Computed values

crystal	case	functional	remark	result
a-Al$_{2}$O$_{3}$ with 7.2 F/nm²	reaction Al(PMe3)2* + 3 F* → Al vacancy + AlF3(PMe3)2(g) at a top Al atom (originally bonded to 2 O and 2 F), 1.11 nm² cell	RPBE//r²SCAN+rVV10	not checked against measurements; a state may be metastable; crowded by its periodic images; one patch of a glass that a learned potential made; the surface is metastable, as it has a lower form	desorption energy (E$_{des}$) of the etch product 0.17 eV
gas-phase dissociative ionization e⁻ + Si(nPr)(OMe)2 → Si(nPr)(OMe) + OCH3⁺ (rearranged) + 2 e⁻	-	r²SCAN-D4//ωB97X-D3(BJ)	not checked against measurements	reaction threshold energy from thermochemistry at 0 K 10.88 eV
NH$_{2}$- and NH-covered beta-phase Si$_{3}$N$_{4}$(0001) (6.0 and 6.0 per nm², respectively)	surface N atom (bonded to 3 H and Si; donating an H bond to Cl, donating an H bond to N; level with the adsorbate-free surface's top heavy atom) beside reacted HCl (split into Cl (with no bond to the surface) and H (on N)), coverage 0.67 per nm²	HSE06 ΔSCF on r²SCAN+rVV10 geometries	its lab check passed, but had no case like this; other products may be lower	BE(N 1s) relative to E$_{vac}$ of the surface prior to adsorption (single-line experimental calibration) 404.71 eV; N 1s core-level shift with respect to the substrate line 4.27 eV
dissociation of an isolated HfCl$_{4}$(OH$_{2}$) molecule into HfCl$_{3}$(OH$_{2}$) and Cl⁻ upon capture of a free electron	-	ωB97M-V//ωB97X-D3(BJ)	not checked against measurements	reaction threshold energy from thermochemistry at 0 K 1.55 eV
a-Zn$_{2}$SiO$_{4}$	reaction Zn-O + H2O → Zn-OH + H-O of one molecule with one Zn-O bond, at one 1.96 Å bond picked as typical, with the attacked Zn bonded to 4 O, and the leaving O to 1 Si and 2 Zn at angles of 113° and 121° to the bond, before the molecule comes	r²SCAN+rVV10	a learned potential made the glass	partial charge of the attacked zinc from Bader analysis 1.38 e; Bader charge q(O) of the leaving atom -1.47 e
clean Cu(111)	reaction Ru(EtCp)2 → C14H17Ru* + H* (by C-H scission; Ru(EtCp)2 = bis(ethylcyclopentadienyl)ruthenium) at a full inhibitor layer of pyrrole (bound by pyrrole → C4H4N* + ½ H2; 4.0 per nm²), 1.48 nm² cell	rev-vdW-DF2//r²SCAN+rVV10	not checked against measurements; a product has no bond to the surface, and might desorb	adsorbed-product state energy with respect to the isolated reactants 0.19 eV
OH-terminated amorphous TiO$_{2}$ (4.1 OH nm⁻²)	reaction O-H* + MoCl5 → O-MoCl4* + HCl at a full inhibitor layer of (dimethylamino)trimethylsilane (bound by SiMe3(NMe2) + H* → SiC3H9* + C2H7N; 3.4 per nm²), less one molecule per cell,, 1.46 nm² cell	r²SCAN+rVV10	one patch of a glass that a learned potential made	reacting H···Cl separation at the transition state 1.46 angstrom; reacting Mo···O separation at the transition state 1.92 angstrom; reacting O···H separation at the transition state 1.31 angstrom; reacting Mo···Cl separation at the transition state 2.70 angstrom
bilayer of MoSSe (S-Mo-Se from the bottom) on MoSe2 in AbA AcA stacking	sites lettered from the bottom, anions in capitals, strained to a common lattice	rev-vdW-DF2	not checked against measurements; sensitive to the choice of valence shells	relative energy with respect to AbA BaB stacking 74.28 meV per unit cell; interlayer separation measured between the facing planes of atoms 3.662 angstrom
amorphous InGaZnO$_{4}$	Zn atom (bonded to 4 O; to 3 O without the defect; 3.47 Å from the defect) at an O vacancy holding one H (charge -1; as H on metal; the missing O was bonded to 1 In, 1 Ga and 2 Zn; nearest metals Zn at 1.9 Å, Zn at 2.1 Å, In at 2.7 Å, Ga at 2.7 Å and Zn at 3.1 Å)	r2SCAN	such values missed their lab check; a learned potential made the glass; metals trap two of the electrons, and in HSE06 such forms are almost never as stable as charge +1	QCC C_Q for Zn-67 7.4 MHz; asymmetry parameter of the nuclear quadrupole interaction 0.75
normal Si-Si bond near the interface between Si(001) and SiO$_{2}$	0.2 Å into the amorphous SiO2 from interface 2, total charge 0, reaction: Si-Si + H2 → Si-H + H-Si	r²SCAN+rVV10	one path at one site in one model; not checked against measurements	E$_{IS}$ relative to neutral site + H$_{2}$(g) 0.25 eV; energy of the final state with respect to the neutral site plus free H$_{2}$ 0.51 eV
otherwise H-covered Si(001)-2×1, with one C atom just under the site	reaction Cl* + H* → HCl(g) (recombinative desorption) at the two atoms of one dimer (Si-Cl and Si-H), 2.36 nm² cell	rev-vdW-DF2//r²SCAN+rVV10	r2SCAN+rVV10 missed its lab check on barriers; no saddle was found	activation energy 2.90 eV
OH-terminated amorphous HfO$_{2}$ (6.7 OH nm⁻²)	reaction O-H* + HfI4 → O-HfI3* + HI at a full inhibitor layer of trimethoxy(propyl)silane (bound by Si(nPr)(OMe)3 + H* → SiC5H13O2* + CH4O; 2.5 per nm²), less one molecule per cell,, 1.19 nm² cell	HSE06-D3(BJ)//r²SCAN+rVV10	not checked against measurements; one patch of a glass that a learned potential made	reaction energy between isolated reactants and isolated products -1.21 eV
AuCu3-type YIn$_{3}$	-	r2SCAN	not checked against measurements	electron-phonon coupling constant λ 0.531; electron–phonon transport coupling parameter 0.530; Allen-Dynes logarithmic average phonon frequency 11.2 meV
the reaction Ru(PF3)* → Ru* + PF3* on Ru(0001) precovered with 5.9 CO per nm²	1.02 nm² cell	rev-vdW-DF2	this method puts whole depositions too far uphill	reaction energy for separately adsorbed reactants and products -0.05 eV
gaseous RhF4	name: rhodium tetrafluoride	B2GP-PLYP-D3(BJ)//ωB97X-D3(BJ)	not checked against measurements	vertical ionization energy 12.57 eV; EA (vertical) 4.52 eV; EA (adiabatic) 4.85 eV; anion VDE 5.12 eV
the reaction Ta(NH3)Cl5* → Ta(HCl)(NH2)Cl4* on N-terminated ε-TaN(10-11)	-	RPBE//rev-vdW-DF2	only an estimate, as no saddle converged; the top lies below the separated reactants or products	activation energy (E$_{a}$) relative to the adsorbed reactant state 2.03 eV